amorphous zinc silicon boron oxide (Si/(Zn+Si+B) = 0.33, B/(Zn+Si+B) = 0.27) by DFT-r2SCAN (remark: a learned potential made the glass) -> static dielectric constant 6.701
a-Se-Sb-As-S (17 at.% Sb, 11 at.% As and 11 at.% S, balance Se) by r²SCAN+rVV10 (remark: a learned potential made the glass) -> harmonic heat capacity (100 K) 0.221 J/(g K), harmonic heat capacity (150 K) 0.260 J/(g K), harmonic heat capacity (200 K) 0.278 J/(g K), harmonic heat capacity (250 K) 0.289 J/(g K), harmonic heat capacity (300 K) 0.294 J/(g K), harmonic heat capacity (400 K) 0.301 J/(g K)